First-principles data

the gas-phase reaction GeH2Me2 → GeH2Me + Me
functional: a collision-limit estimate on r²SCAN-D4//PBE0-D3(BJ)
remark: not checked against measurements
log10(k∞,max/s⁻¹) at 200 °C: -15.1
log10(k∞,max/s⁻¹) at 300 °C: -9.2
log10(k∞,max/s⁻¹) at 400 °C: -5.1

the gas-phase reaction B(SiH3)Cl2 → BCl2 + SiH3
functional: a collision-limit estimate on r²SCAN-D4//PBE0-D3(BJ)
remark: not checked against measurements
log10(k∞,max/s⁻¹) at 200 °C: -18.6
log10(k∞,max/s⁻¹) at 300 °C: -12.3
log10(k∞,max/s⁻¹) at 400 °C: -7.9

gas-phase reaction OsO4 → OsO3 + O
functional: a collision-limit estimate on ωB97M(2)//PBE0-D3(BJ)
remark: not checked against measurements
log10(k∞,max/s⁻¹) at 200 °C: -29.9
log10(k∞,max/s⁻¹) at 300 °C: -21.5
log10(k∞,max/s⁻¹) at 400 °C: -15.7

the gas-phase reaction ZrCl2(NH2)2 → ZrCl(NH2)2 + Cl
functional: a collision-limit estimate on CCSD(T)//PBE0-D3(BJ)
remark: not checked against measurements
log10(k∞,max/s⁻¹) at 200 °C: -37.3
log10(k∞,max/s⁻¹) at 300 °C: -27.9
log10(k∞,max/s⁻¹) at 400 °C: -21.3

the gas-phase reaction BH3(OMe2) → BH3 + Me2O
functional: a collision-limit estimate on ωB97M-V//PBE0-D3(BJ)
remark: not checked against measurements
log10(k∞,max/s⁻¹) at 200 °C: 8.6
log10(k∞,max/s⁻¹) at 300 °C: 10.1
log10(k∞,max/s⁻¹) at 400 °C: 11.1

the gas-phase reaction Ir(thd)(chd) → Ir(thd) + chd, chd: 1,3-cyclohexadiene, thd: 2,2,6,6-tetramethyl-3,5-heptanedionato
functional: a collision-limit estimate on ωB97M(2)//PBE0-D3(BJ)
remark: not checked against measurements
log10(k∞,max/s⁻¹) at 200 °C: -28.1
log10(k∞,max/s⁻¹) at 300 °C: -19.6
log10(k∞,max/s⁻¹) at 400 °C: -13.7

gas-phase reaction BMe(OH)2 → BMe(OH) + OH
functional: a collision-limit estimate on CCSD(T)//PBE0-D3(BJ)
remark: not checked against measurements
log10(k∞,max/s⁻¹) at 200 °C: -49.3
log10(k∞,max/s⁻¹) at 300 °C: -37.5
log10(k∞,max/s⁻¹) at 400 °C: -29.2

gas-phase reaction SiCpH3 → SiCpH2 + H
functional: a collision-limit estimate on r²SCAN-D4//PBE0-D3(BJ)
remark: not checked against measurements
log10(k∞,max/s⁻¹) at 200 °C: -22.9
log10(k∞,max/s⁻¹) at 300 °C: -15.9
log10(k∞,max/s⁻¹) at 400 °C: -11.0

gas-phase reaction Ru(OAc)3 → Ru(OAc)2 + OAc
functional: a collision-limit estimate on ωB97M(2)//PBE0-D3(BJ)
remark: not checked against measurements
log10(k∞,max/s⁻¹) at 200 °C: -18.0
log10(k∞,max/s⁻¹) at 300 °C: -11.3
log10(k∞,max/s⁻¹) at 400 °C: -6.7

gas-phase reaction Zr(MeCp)F3 → Zr(MeCp)F2 + F
functional: a collision-limit estimate on ωB97M(2)//PBE0-D3(BJ)
remark: not checked against measurements
log10(k∞,max/s⁻¹) at 200 °C: -51.5
log10(k∞,max/s⁻¹) at 300 °C: -39.6
log10(k∞,max/s⁻¹) at 400 °C: -31.1

gas-phase reaction SeCl(OEt) → SeCl + OEt
functional: a collision-limit estimate on ωB97M-V//PBE0-D3(BJ)
remark: not checked against measurements
log10(k∞,max/s⁻¹) at 200 °C: -6.1
log10(k∞,max/s⁻¹) at 300 °C: -1.8
log10(k∞,max/s⁻¹) at 400 °C: 1.2

gas-phase reaction Bi(NHMe)3 → Bi(NHMe)2 + NHMe
functional: a collision-limit estimate on r²SCAN-D4//PBE0-D3(BJ)
remark: not checked against measurements
log10(k∞,max/s⁻¹) at 200 °C: -2.4
log10(k∞,max/s⁻¹) at 300 °C: 1.3
log10(k∞,max/s⁻¹) at 400 °C: 4.0

gas-phase reaction Ru(PhEt)(tBu-dad) → Ru(tBu-dad) + PhEt, PhEt: ethylbenzene, tBu-dad: 1,4-di-tert-butyl-1,4-diazabutadiene
functional: a collision-limit estimate on r²SCAN-D4//PBE0-D3(BJ)
remark: not checked against measurements; the program warned about an electronic state; a ground state's spin is unsure
log10(k∞,max/s⁻¹) at 200 °C: -9.4
log10(k∞,max/s⁻¹) at 300 °C: -4.0
log10(k∞,max/s⁻¹) at 400 °C: -0.3

gas-phase reaction PI → P + I
functional: a collision-limit estimate on PBE0-D3(BJ)
remark: not checked against measurements
log10(k∞,max/s⁻¹) at 200 °C: -10.4
log10(k∞,max/s⁻¹) at 300 °C: -6.1
log10(k∞,max/s⁻¹) at 400 °C: -3.0

gas-phase reaction [InCl2(OAc)]2 → 2 InCl2(OAc)
functional: a collision-limit estimate on ωB97M(2)//PBE0-D3(BJ)
remark: not checked against measurements
log10(k∞,max/s⁻¹) at 200 °C: 7.9
log10(k∞,max/s⁻¹) at 300 °C: 9.9
log10(k∞,max/s⁻¹) at 400 °C: 11.3

gas-phase reaction [Pb(NEtMe)2]2 → 2 Pb(NEtMe)2
functional: a collision-limit estimate on PBE0-D3(BJ)
remark: not checked against measurements
log10(k∞,max/s⁻¹) at 200 °C: 5.5
log10(k∞,max/s⁻¹) at 300 °C: 8.0
log10(k∞,max/s⁻¹) at 400 °C: 9.8